First-principles data

2H-AlN, Zn_Al–Mg_Al complex, charge -1, spin 1/2, about Cs symmetry, nucleus: N with 4 Al at 1.88 to 1.90 Å, 2.95 Å from the atom with the most spin, mean of 2 alike; HSE06 (remark: the sign means little, as η is near 1); ¹⁴N quadrupole coupling constant e²qQ/h 0.10 MHz; electric field gradient asymmetry parameter 0.92